Simulation summary

Fe7Co in Im-3m, uniaxially strained by -3% along [110]; MEAM (force field); mean atomic volume: 11.5 Å^3/atom